Crystal	Space group	Theory	Result
MoSi2-type Au2Al	-	r2SCAN	mean Bader charge (Au) -0.98 e; mean Bader charge (Al) 1.95 e
Sr2Pd6GaSn	C2/m, monoclinic	r2SCAN	resistivity times mean free path along worst axis 29.6 ×10⁻¹⁶ Ω m²
La7BiBr12	R-3m, rhombohedral	r2SCAN+rVV10	volume 30 Å³ per atom
BaAu2InS4	I222, orthorhombic	r2SCAN+rVV10	colour CIELAB (L*) 52; colour CIELAB (a*) 0.00; colour CIELAB (b*) -12; colour CIELAB (C*) 12
LaPdAl2	Cmcm, orthorhombic	r2SCAN	elastic constant (C11) 160 GPa; elastic constant (C12) 49.4 GPa; elastic constant (C13) 74.6 GPa; elastic constant (C22) 113 GPa; elastic constant (C23) 45.9 GPa; elastic constant (C33) 128 GPa
Ca2Cd3O5	C2/m, monoclinic	r2SCAN	distance to the next valence band 0.00 eV
BiGaO3	R3c	r2SCAN	electron density of states mass 1.2 m_e; effective density of conduction states at 300 K 3.2e+19 per cm³; distance to the next conduction band 1.42 eV; hole mass 2.1 m_e; hole density of states mass 8.2 m_e; effective density of valence states at 300 K 5.9e+20 per cm³
Ba5AgAu4	P4/mmm, tetragonal	r2SCAN	interband ε2 (0.5 eV) 4.3; interband ε2 (0.75 eV) 1.8; interband ε2 (1 eV) 3.5; interband ε2 (1.25 eV) 5.1; interband ε2 (1.5 eV) 6.5; interband ε2 (2 eV) 5.9
C22H28N2NiO10	P-1, triclinic	r2SCAN+rVV10 shifted to the HSE06 gap	onset of direct absorption at 1 per μm 3.88 eV; theoretical onset above band gap 0.45 eV; onset of direct absorption at 10 per μm 4.36 eV; direct absorption at 589 nm 0.00 per μm; efficiency of an ideal solar cell 0.5 μm thick by direct absorption 0.2 %
K2PmDySe4	P2/m, monoclinic	r2SCAN+rVV10	formation energy -2.0 eV per atom
CuNi2Fe3(PO4)6	R3, rhombohedral	r2SCAN+U	formation energy -1.9 eV per atom
MgNiRuSi	F-43m, cubic	r2SCAN	interband ε2 (3 eV) 12; interband ε2 (5 eV) 6.8